crystal  space group  functional  high-frequency dielectric constant ε$_∞$ (r2SCAN)
zirconium(IV) nitride (Zr$_3$N$_4$)  Pnma  r2SCAN meta-GGA  9.64
β-sodium trioxovanadate(V)  Pnma  r2SCAN meta-GGA  3.26